When a parallel bilayer of GaSe sliding from AbbA BccB to AbbA CaaC stacking (under a vertical pressure of 8 GPa, sites lettered from the bottom, anions in capitals) is calculated with r2SCAN+rVV10 (remark: not checked against measurements), the second-order 2D elastic constant C12 of a single sheet is 20.4 N/m.